Simulation summary

formula & space group & method & result \\
\hline
La2CrRh3As4 & P-4m2 & r2SCAN & modulus of rigidity 51.2 GPa; E 135 GPa; Poisson's ratio (μ) 0.32; crystal density 8.23 g/cm³; bulk modulus (K) 123 GPa; universal anisotropy index A^U 0.16 \\
tetragonal RhRuYGe2 & I-4m2 & r2SCAN & Rh–Ge nearest-neighbor distance 2.43 angstrom; Ru–Ge nearest-neighbor distance 2.43 angstrom; Y–Ge nearest-neighbor distance 3.21 angstrom \\
trigonal MnNaCsCl6 & P312 & r2SCAN+U+rVV10 & Mn–Cl nearest-neighbor distance 2.29 angstrom; Na–Cl nearest-neighbor distance 2.73 angstrom; Cs–Cl nearest-neighbor distance 3.41 angstrom \\
tetragonal In2ScLa & P4/mmm & r2SCAN & elastic stiffness constant C11 65.4 GPa; elastic stiffness constant C12 56.3 GPa; elastic stiffness constant C13 49.0 GPa; elastic stiffness constant C33 88.6 GPa; elastic stiffness constant C44 50.3 GPa; elastic stiffness constant C66 46.0 GPa \\
monoclinic Pm2NdLi3Te6 & C2/m & r2SCAN+rVV10 & enthalpy of formation -1.53 eV/atom \\
rhombohedral Ti2CAs & R3m & r2SCAN & unscreened Drude plasma energy 4.52 eV; unscreened plasma energy (minimum over polarisation directions) 4.32 eV; lowest plasmon frequency 19.78 eV; fraction of incident sunlight absorbed by an opaque specimen 47 %; visible transmittance T_vis at a film thickness of 10 nm 26 %; spectral extent of optical hyperbolicity 0.00 eV \\
RuPd3In4 & P4/mmm & r2SCAN & average volume per atom 17.1 Å^3/atom \\
orthorhombic Al2Ca2BaGe2 & Immm & r2SCAN & reflectance at 450 nm 42 %; reflectance at 550 nm 41 %; reflectance at 633 nm 39 %; reflectance at 650 nm 39 % \\
rhombohedral Co3CuS8 & R-3 & r2SCAN & normalized volume derivative of the magnetic moment, (V/M)(dM/dV) 1.87; bulk modulus (K) 108 GPa \\
triclinic Fe7Ca3Si6O24 & P1 & r2SCAN+U & elastic stiffness constant C44 75.3 GPa; elastic stiffness constant C55 81.0 GPa; elastic stiffness constant C66 82.0 GPa; elastic stiffness constant C14 0.0 GPa; elastic stiffness constant C15 0.5 GPa; elastic stiffness constant C16 0.8 GPa \\
monoclinic ZrNpN2Te & P21/m & r2SCAN & Zr–N nearest-neighbor distance 2.10 angstrom; Np–N nearest-neighbor distance 2.23 angstrom; Zr–Te nearest-neighbor distance 3.06 angstrom \\
tetragonal InPd2Sr5 & I4/mcm & r2SCAN & imaginary part of the interband dielectric function at 3 eV 5.1; imaginary part of the interband dielectric function at 5 eV 3.0 \\
rhombohedral Ba2RbIO6 & R-3 & r2SCAN & number of 4p electrons per rubidium atom in filled states 5.9; band center ε_4p − E_VBM of occupied Rb states -8.95 eV; number of 5p electrons per barium atom in filled states 5.9; band center ε_5p − E_VBM of occupied Ba states -10.92 eV; number of 5p electrons per iodine atom in filled states 1.4; band center ε_5p − E_VBM of occupied I states -5.41 eV \\
tetragonal GaPdBaGe2 & I-4m2 & r2SCAN & mean atoms-in-molecules (AIM) basin volume for Ba 25.2 Å3; mean atoms-in-molecules (AIM) basin volume for Pd 21.6 Å3; mean atoms-in-molecules (AIM) basin volume for Ga 17.8 Å3; mean atoms-in-molecules (AIM) basin volume for Ge 21.9 Å3 \\
AgCuHgGeSe4 & I-4 & r2SCAN+rVV10 & DOS(EF) 0.005 per eV per atom \\
Sr2Ca2Ni3C5 & C2/m & r2SCAN & unscreened Drude plasma energy 1.55 eV; unscreened plasma energy (minimum over polarisation directions) 0.94 eV; lowest plasmon frequency 11.39 eV; fraction of incident sunlight absorbed by an opaque specimen 63 %; visible transmittance T_vis at a film thickness of 10 nm 45 %; spectral extent of optical hyperbolicity 0.00 eV \\
tetragonal Ir4TaLa2Si3 & P-4m2 & r2SCAN & average volume per atom 18.3 Å^3/atom \\
monoclinic Pd3NiZrHf2As4 & Pm & r2SCAN & zz component of the Zr electric-field-gradient tensor in its principal axis system 4.86 ×10²¹ V/m²; Zr-site field-gradient asymmetry parameter 0.55; abs(CQ) for Zr 20.7 MHz; highest pure quadrupole resonance frequency of zirconium 5.89 MHz; zz component of the Ni electric-field-gradient tensor in its principal axis system 3.80 ×10²¹ V/m²; Ni-site field-gradient asymmetry parameter 0.40 \\
SrBO2(OH) & P21/c & r2SCAN & enthalpy of formation -2.55 eV/atom \\
tetragonal Zn2NbZr3 & P4/mmm & r2SCAN & mean imaginary dielectric constant ε₂ due to interband transitions at wavelengths of 800 to 2500 nm 34 \\
Cr2PaMoO8 & C2 & r2SCAN+U & number of 4d electrons per molybdenum atom in filled states 3.5; band center ε_4d − E_VBM of occupied Mo states -4.69 eV; number of 2p electrons per oxygen atom in filled states 4.8; band center ε_2p − E_VBM of occupied O states -3.90 eV \\
rhombohedral GaZn2IrSc4 & R-3m & r2SCAN & ⟨q_Bader⟩(Sc) 1.50 e; ⟨q_Bader⟩(Ir) -2.56 e; ⟨q_Bader⟩(Zn) -0.94 e; ⟨q_Bader⟩(Ga) -1.57 e \\
monoclinic PtCoLa4 & C2/c & r2SCAN & worst-axis resistivity scaling figure of merit ρ0 × λ 35.7 ×10⁻¹⁶ Ω m² \\
cubic Al4TaSc & F-43m & r2SCAN & mean atoms-in-molecules (AIM) basin volume for Sc 11.3 Å3; mean atoms-in-molecules (AIM) basin volume for Ta 22.4 Å3; mean atoms-in-molecules (AIM) basin volume for Al 16.4 Å3 \\